{"formula": "WRe3S6Te2", "sg": "P3m1", "xc": "rVV10", "lowest ω_opt(Γ) (< 0 if imaginary) [cm^-1]": 12.90}
{"formula": "AlNiAgMg", "sg": "F-43m, No. 216", "xc": "GGA-PBEsol", "intrinsic resistivity at 300 K [μΩ cm]": 6.3}
{"formula": "MgCaGe3", "sg": "Pmn21, No. 31", "xc": "PET-MAD-S 1.6 (machine-learned potential)", "formation enthalpy [eV/atom]": -0.25}
{"formula": "Al2YSc3N6", "sg": "P-3m1, No. 164", "xc": "PET-OMAD-S (machine-learned potential)", "lowest ω_opt(Γ) (< 0 if imaginary) [cm^-1]": 92.88, "Tr(κ_L)/3 at 300 K [W m⁻¹ K⁻¹]": 11.42, "κ_lat ⊥ c at 300 K [W m⁻¹ K⁻¹]": 12.06, "κ_L,c(300 K) [W m⁻¹ K⁻¹]": 10.14, "direction-averaged lattice contribution to the thermal conductivity at 300 K with every element isotopically pure [W m⁻¹ K⁻¹]": 11.42}
{"formula": "NbScO4", "sg": "P21/c, No. 14", "xc": "GGA-PBEsol", "volume per atom [Å³/atom]": 11.8}
{"formula": "Li2SrPbP2", "sg": "P-3m1", "xc": "GGA-PBEsol", "bulk modulus B [GPa]": 50}
{"formula": "GaZnIr2", "sg": "P4/mmm, No. 123", "xc": "r²SCAN", "near-Fermi-level density of states (DOS, window half-width ≈ 0.2 eV) [states/eV per atom]": 0.205}
{"formula": "MgCdS2", "sg": "P-4m2", "xc": "r²SCANh", "calculated smallest valence-to-conduction band gap at the same k-point [eV]": 3.228}
{"formula": "Hf2CN4", "sg": "P-3m1", "xc": "HSE", "volume per atom [Å³/atom]": 12.1}
{"formula": "Rh2BaGeAs", "sg": "I4mm, No. 107", "case": "(001) plane strained biaxially by +3%, remaining dimensions unchanged", "xc": "MACE-MPA-0 (machine-learned potential)", "strain-induced change in total energy [meV per atom]": 20.65, "average in-plane stress (tensile positive) [GPa]": 4.588}
{"formula": "rutile RuO2", "case": "ε_[100] = +1.5%, uniaxial", "xc": "HSE12s", "calculated E_g [eV]": 0.00, "lab value": "unstrained RuO2 (rutile, P42/mnm): band gap = 0 eV (metallic, no gap)"}
{"formula": "Mg2Cd3S3Se2", "sg": "R3m", "case": "-3% biaxial strain in the (0001) plane", "xc": "HSE", "lowest ω_opt(Γ) (< 0 if imaginary) [cm^-1]": 26.44}
{"formula": "ordered Cd0.25Hg0.75Se0.25Te0.75", "sg": "R3m, No. 160", "xc": "GGA-PBEsol", "polycrystalline shear modulus in the Voigt-Reuss-Hill approximation [GPa]": 13.60, "Young's modulus E in the Hill approximation [GPa]": 36.93, "C11 [GPa]": 64.73, "C12 [GPa]": 33.42, "C13 [GPa]": 30.32, "C33 [GPa]": 72.05}
{"formula": "GaSb", "sg": "C2/m, No. 12", "xc": "PET-OMAD-S (machine-learned potential)", "volume per atom [Å³/atom]": 28.8}
{"formula": "TaPt6Al", "sg": "P4/mmm", "xc": "GGA-PBEsol", "C33 [GPa]": 376.3, "C44 [GPa]": 132.6, "Poisson's ratio (Voigt–Reuss–Hill average)": 0.317, "longitudinal wave speed c_L in a polycrystal [km/s]": 4.676, "transverse sound velocity v_t of the polycrystalline aggregate [km/s]": 2.421, "Debye temperature from elastic constants [K]": 327.1}
{"formula": "RuMo2", "sg": "P-3m1, No. 164", "xc": "HSE", "remark": "without LO-TO splitting", "highest optical phonon frequency at Γ [cm^-1]": 235}
{"formula": "AlIn4AgTe8", "sg": "P-42m, No. 111", "xc": "PET-OMAD-S (machine-learned potential)", "bulk modulus B [GPa]": 26}
{"formula": "La3Y3Zn3AlGa2", "sg": "Imm2", "xc": "r²SCAN", "a-axis lattice constant [angstrom]": 5.205, "cell parameter along the b axis [angstrom]": 15.63, "length of lattice vector c [angstrom]": 7.362, "theoretical density [g/cm³]": 5.799, "nearest-neighbor distance averaged over all atoms [angstrom]": 3.162}
{"formula": "ScRbTe2", "sg": "R-3m, No. 166", "xc": "PET-MAD-S 1.6 (machine-learned potential)", "volume per atom [Å³/atom]": 34.2}
{"formula": "LiAgSrSi2", "sg": "I-4m2, No. 119", "xc": "r²SCAN", "near-Fermi-level density of states (DOS, window half-width ≈ 0.2 eV) [states/eV per atom]": 0.328, "direction-averaged Drude plasma frequency [eV]": 4.672, "ħω_p,ab [eV]": 4.364, "intraband plasma energy for polarisation parallel to the c axis [eV]": 5.233, "directionally averaged resistivity–mean free path product [10⁻¹⁶ Ω m²]": 16.15, "bulk resistivity × MFP, basal plane [10⁻¹⁶ Ω m²]": 18.15}
{"formula": "CaPdRuSiGe", "sg": "C2221", "xc": "rev-vdW-DF2", "near-Fermi-level density of states (DOS, window half-width ≈ 0.4 eV) [states/eV per atom]": 0.426, "polycrystalline shear modulus in the Voigt-Reuss-Hill approximation [GPa]": 60.54, "Young's modulus E in the Hill approximation [GPa]": 152.9, "highest zone-center phonon frequency of the computed cell [cm^-1]": 356.6, "alloy formation enthalpy from the I-4m2 parent compounds CaPdRuGe2 and CaPdRuSi2 [meV per atom]": -1.295, "Poisson's ratio (Voigt–Reuss–Hill average)": 0.263}
{"formula": "KRb2InCl6", "sg": "R-3", "xc": "GGA-PBEsol", "lowest ω_opt(Γ) (< 0 if imaginary) [cm^-1]": 40.84, "⟨ε_∞⟩": 2.670, "isotropically averaged refractive index n(λ → ∞)": 1.634, "optical birefringence (extraordinary minus ordinary)": 0.012}
{"formula": "CrRh", "sg": "Pmma", "case": "at 6 GPa", "xc": "BLYP", "calculated E_g [eV]": 0.00}
{"formula": "BaSrSeSO8", "sg": "P3m1", "case": "+1% biaxial strain in the (10-10) plane", "xc": "PET-OMAD-S (machine-learned potential)", "strain-induced change in total energy [meV per atom]": 0.149, "average in-plane stress (tensile positive) [GPa]": 0.678}
{"formula": "ZnMn2Y", "sg": "R3m, No. 160", "xc": "PET-OMat-S (machine-learned potential)", "lowest ω_opt(Γ) (< 0 if imaginary) [cm^-1]": 119.4}
{"formula": "TiNbPt6", "sg": "P4/mmm", "xc": "PET-MAD-S 1.6 (machine-learned potential)", "C44 [GPa]": 118.2, "Poisson's ratio (Voigt–Reuss–Hill average)": 0.262, "longitudinal wave speed c_L in a polycrystal [km/s]": 4.497, "transverse sound velocity v_t of the polycrystalline aggregate [km/s]": 2.554, "Debye temperature from elastic constants [K]": 339.9}
{"formula": "ordered BaHf0.75Ti0.25O3", "sg": "Amm2, No. 38", "xc": "AK13", "remark": "doubtful", "m_h* (harmonic average over directions) [mₑ]": 1.559}
{"formula": "Mg3SSe2", "sg": "Immm, No. 71", "case": "+2% isotropic strain within the (001) plane", "xc": "GGA-PBEsol", "strain-induced change in total energy [meV per atom]": 6.782, "average in-plane stress (tensile positive) [GPa]": 2.786}
{"formula": "Ca2SF2", "sg": "P-3m1, No. 164", "case": "sheared by +1.5% between the [0001] and [1-100] axes", "xc": "AM05", "lowest ω_opt(Γ) (< 0 if imaginary) [cm^-1]": 154.3}
{"formula": "PtMo3Nb4", "sg": "Pmmm, No. 47", "case": "+1.5% isotropic strain within the (001) plane", "xc": "r²SCAN", "near-Fermi-level density of states (DOS, window half-width ≈ 0.2 eV) [states/eV per atom]": 0.655, "strain-induced change in total energy [meV per atom]": 7.244, "average in-plane stress (tensile positive) [GPa]": 4.488}
{"formula": "Mg3ZnTe4", "sg": "R-3m", "xc": "optB86b-vdW", "calculated E_g [eV]": 0.00}
{"formula": "GaAg3Mg4", "sg": "P4/mmm, No. 123", "xc": "GGA-PBEsol", "calculated E_g [eV]": 0.00}